Calculated properties

At the SCAN level, As substituting for Si (next to 3 Pb and 1 Si) in PbSi3 (R3m) (16.7% As) shows a density of electronic states g(E) within roughly 0.4 eV on either side of the Fermi level of 0.363 states/eV per atom.

At the PBEsol level, Ga2PSb (P3m1) shows a density of electronic states g(E) within roughly 0.4 eV on either side of the Fermi level of 0.080 states/eV per atom.